DFT results

Task: estimate the r2SCAN ΔSCF on r2SCAN+rVV10 geometries result for a C atom (bonded to 3 H and C; one of 6 alike) of gaseous tris(acetylacetonato)aluminium (Al(acac)3) (molecule in isolation) (remark: its lab check passed, but lacked some of these elements).
Answer: C 1s CEBE (vs. vacuum, calibrated to one measured line) 290.45 eV, C 1s binding energy shift relative to C bonded to 4 H in gas-phase CH4 -0.39 eV, C 1s XPS shift due to initial-state effects, relative to C with 4 bonded H neighbors in CH4 vapor 0.41 eV and final-state contribution to the C 1s core-level shift relative to C bonded to 4 H in gas-phase CH4 -0.80 eV

Task: estimate the r2SCAN-D4/SMD//B3LYP-D4 result for the aqueous cleavage of the Ge-Ge bond of Ge(OH)3-GeH3 (a cluster model of germanium) by HF2⁻ (3 further explicit waters, etchant at 1 mol/L, associative path) (remark: this method missed its lab check; the change with temperature is unreliable; ωB97M-V's barriers for Ge and SiGe are far above those from measured etch rates).
Answer: log10 of the per-bond transition state theory rate in s⁻¹ at 80 °C in 1 M etchant -7.3

Q: What does DLPNO-CCSD(T)/CBS//B3LYP-D4 plus ωB97M-V/SMD solvation give for the aqueous cleavage of the Si-N bond of Si(NH2)3-N(SiH3)2 (a cluster model of silicon nitride) by water (3 further explicit waters, in pure water, associative path) (remark: this method missed its lab check; probably overstates the barrier, as another protonated group would leave first; ωB97M-V's Si-N barriers are far below those from measured etch rates)?
A: The ΔG‡ at 25 °C (maximum rise in G from the reactants or any prior on- or off-path minimum) is 100.0 kJ/mol and the log10(k_Eyring/s⁻¹) per bond at 25 °C in pure water is -4.7.

Task: estimate the HSE06 on r2SCAN geometries result for a Zn atom (bonded to 4 O at 1.87 to 2.11 Å) in amorphous GaZnO_x (Ga/Zn = 1/5) (defect-free, melt-quenched sample 2) (remark: such values missed their lab check; a learned potential made the glass; the sign means little, as η is near 1).
Answer: ⁶⁷Zn quadrupolar coupling constant C_Q 23.4 MHz

Q: What does transition-state theory on r2SCAN+rVV10 (no better than guessing on published processes) give for the initial uptake of bis(cyclopentadienyl)dimethylhafnium after the inhibitor (dimethylamino)trimethylsilane (100 Pa; a layer with a one-molecule gap in each cell wherever it stays) on bare W(110) vs. amorphous Si3N4, NH2 and NH densities 4.3 and 4.3 nm⁻² (under 10 Pa of precursor) (remark: this method missed its lab check on sticking probabilities; first steps on ideal surfaces, not a film's selectivity; one patch of a glass that a learned potential made; the slab has a lower form; this approach missed its lab check on selectivity; uptake on W(110) may be too high)?
A: The log10 of the uptake selectivity for W(110) over Si3N4 (ratio of rates) at 150 °C is 8.1, the log10 of the uptake selectivity for W(110) over Si3N4 (ratio of rates) at 250 °C is 7.9 and the log10 of the uptake selectivity for W(110) over Si3N4 (ratio of rates) at 350 °C is 7.1.

Q: What does r2SCAN+rVV10 give for a C atom (bonded to 2 H, C and Al; one of 2 alike) of intact adsorbed AlEt3 on bare (010) surface of NiSi (space group Pnma, b < a and b < c) (θ = 0.89 nm⁻²) (remark: the thin slab distorts; the surface is metastable, as it has a lower form; at best metastable, as a reacted form is lower)?
A: The d(C–H) is 1.10 Å, the C-C bond distance is 1.53 Å, the d(C–Al) is 1.98 Å and the vertical position with respect to the top non-H surface atom prior to adsorption is 3.3 Å.

Task: estimate the transition-state theory on rev-vdW-DF2//r2SCAN+rVV10 result for (cyclopentadienyl)tris(dimethylamido)hafnium adsorbed on a full inhibitor layer of benzenethiol (bound by PhSH → C6H5* + S* + ½ H2; 2.0 per nm²), less one molecule per cell, on pristine W(110) (10 Pa gas pressure, 1.48 nm² cell) (remark: not checked against measurements; with estimated vibrations).
Answer: base-10 logarithm of the equilibrium fractional coverage of the intact adsorbate at 250 °C, without reactions -5.4

Task: estimate the binary-encounter-Bethe (BEB) theory on Hartree-Fock orbitals with an ωB97M-V threshold result for gaseous In(SiH3)3 (name: tris(silyl)indium) (remark: not checked against measurements).
Answer: Maxwell-averaged electron ionisation rate coefficient ⟨σv⟩ at Te = 2 eV 8.6e-16 m³/s, Maxwell-averaged electron ionisation rate coefficient ⟨σv⟩ at Te = 3 eV 5.8e-15 m³/s, Maxwell-averaged electron ionisation rate coefficient ⟨σv⟩ at Te = 5 eV 3.2e-14 m³/s and Maxwell-averaged electron ionisation rate coefficient ⟨σv⟩ at Te = 10 eV 1.5e-13 m³/s

Task: estimate the r2SCAN result for an In atom (neighbours O at 2.06, 2.10, 2.18, 2.50 and 2.52 Å; H at 1.79 Å; nearest metal Zn at 3.16 Å; 1.79 Å from the defect) at interstitial H (charge -1; as H on metal; nearest metals In at 1.8 Å, In at 1.9 Å, Zn at 2.6 Å, Ga at 2.8 Å and In at 3.4 Å) in low-density amorphous InGaZnO4 (5.24 g/cm³) (remark: such values missed their lab check, which had only other elements; a learned potential made the glass; usually not the lowest form at this charge; includes a lasting rearrangement of the glass).
Answer: QCC C_Q for In-115 -271 MHz and EFG tensor asymmetry 0.76

Task: estimate the transition-state theory with Eckart tunneling on ωB97M-V//ωB97X-D3(BJ) result for vapor-phase NH3 addition to WO2Cl2 producing WO(NH2)(OH)Cl2 (remark: not checked against measurements; may be far slower at low pressure).
Answer: log10 k_HPL at 100 °C (k in cm³/molecule/s) -23.2, log10 k_HPL at 200 °C (k in cm³/molecule/s) -21.3, log10 k_HPL at 300 °C (k in cm³/molecule/s) -19.9 and log10 k_HPL at 400 °C (k in cm³/molecule/s) -18.9

Task: estimate the scalar-relativistic ωB97M-V result for an isolated neutral Co–Ba atom pair (lowest electronic state found, relative to the separated-atom limit) (remark: not checked against measurements).
Answer: interaction energy ΔE_int at 0.3 Å 9136.1 eV, interaction energy ΔE_int at 0.35 Å 6134.6 eV, interaction energy ΔE_int at 0.4 Å 4302.7 eV, interaction energy ΔE_int at 0.45 Å 3045.7 eV, interaction energy ΔE_int at 0.5 Å 2169.2 eV and interaction energy ΔE_int at 0.6 Å 1177.0 eV

Q: What does HSE06 ΔSCF on r2SCAN+rVV10 geometries give for a C atom (in C6H10; bonded to 2 C, and to Si of the surface; one of 2 alike) of reacted 3-hexyne (inserted into a surface Si-Si bond) on silicon (100) surface (2×1) whose dimers each carry one hydrogen atom and one OH group, with all the groups on the same side of the row (θ = 0.85 nm⁻²) (remark: other products may be lower)?
A: The EB(C 1s) (adsorbate-free surface E_vac = 0, calibrated to one experimental line) is 288.28 eV.

Q: What does rev-vdW-DF2 give for the band of the symmetric C-H stretch of CH2 bonded to C and Si (mixed with the symmetric C-H stretch of CH2 bonded to two C; one mode per cell) at the reacting site after the step O-H* + Si(nPr)Cl3 → O-Si(nPr)Cl2* + HCl on a-SiO2 terminated by OH at an areal density of 4.1 nm⁻² (1.5 nm² surface cell) (remark: one small patch, and a learned potential made the glass; the product may have lower forms)?
A: The ⟨d⟩ of the stretching bonds is 1.107 Å.

Q: What does PBE0-D3(BJ) give for the gas-phase reaction TeH(NEt2) → Te + HNEt2 (remark: not checked against measurements; spin-orbit coupling is treated only roughly)?
A: The molar enthalpy of reaction, Δ_rH_m, at 298 K is 54.6 kJ/mol and the ΔS of reaction at T = 298 K and p = 1 bar is 124 J/(mol K).

Task: estimate the r2SCAN result for a Zn atom (bonded to 4 O and 1 H; to 4 O without the defect; 1.86 Å from the defect) at interstitial H (charge -1; as H on metal; nearest metals Zn at 1.6 Å, Zn at 1.9 Å, Zn at 2.8 Å, Zn at 3.0 Å and In at 3.1 Å) in amorphous In-Ga-Zn oxide (In:Ga:Zn = 2:1:3) (remark: not checked against measurements; a learned potential made the glass; the structure isn't a minimum in HSE06; usually not the lowest form at this charge; without the cell's charged background, about 0.2 eV higher per unit of positive charge; with the core hole its sign may differ).
Answer: initial-state zinc 1s core-electron binding energy minus its mean value in the film without defects 0.14 eV and defect-induced initial-state shift in the Zn 1s binding energy of the same atom 0.27 eV

Task: estimate the HSE06+rVV10 on r2SCAN+rVV10 geometries result for one Cu atom on free-standing pristine monolayer InSe (remark: not checked against measurements; may not be converged).
Answer: out-of-plane migration barrier through the layer, starting at the deepest site 0.62 eV